First-principles data

Li-Sc-Ag-Ga compound LiScAgGa (I-4m2, tetragonal)
functional: Hartree-Fock+SOC
V/N: 18.3 A^3/atom

In4P2AsSb (I-4, tetragonal)
functional: GFN1-xTB (tight binding)
softest optical mode frequency at q = 0 (negative if unstable): 10.03 cm-1

alpha-TiPt, (001) biaxial strain, ε = +1%
functional: HSE06
softest optical mode frequency at q = 0 (negative if unstable): 72.89 cm-1

AlB2P2As (Imm2, orthorhombic)
functional: r²SCAN
remark: without LO-TO splitting
top zone-centre optical mode: 713 cm-1

Si3CGe2 (I-4m2, tetragonal)
functional: MACE-MPA-0 (machine-learned potential)
remark: doubtful: it relaxed to a cell whose proportions differ from the given one's by over 8%
V/N: 17.1 A^3/atom

Mg4BeSe2Te3 (Imm2, orthorhombic)
functional: r²SCAN
V/N: 28.4 A^3/atom

ordered Cd0.2Zn0.8Te (P3m1, trigonal)
functional: MACE-MPA-0 (machine-learned potential)
formation enthalpy: -0.48 eV/atom

zirconium titanium nitride ZrTiN (Cmmm, orthorhombic)
functional: vdW-DF
near-Fermi-level density of states (DOS, window half-width ≈ 0.4 eV): 0.599 states/eV per atom
E_mix (ref. Zr2N and Ti2N, both Pnnm): 23.32 meV atom⁻¹

ordered Ta0.75Nb0.25Cr2 (P-4m2, tetragonal)
functional: LDA
remark: doubtful: it includes the strain energy of another functional's geometry
formation enthalpy: -0.07 eV/atom

Ru-Pt compound Ru5Pt (P-6m2, hexagonal)
functional: HISS+SOC
near-Fermi-level density of states (DOS, window half-width ≈ 0.2 eV): 0.705 states/eV per atom

SrRuTeO6 (P312, trigonal), under 5 GPa
functional: optB88-vdW
maximum site-projected spin moment: 1.457 μ_B

ordered Ga0.5Al0.5N (R3m, rhombohedral), (10-10) biaxial strain, ε = +1%
functional: PBEsol
remark: without LO-TO splitting
top zone-centre optical mode: 761 cm-1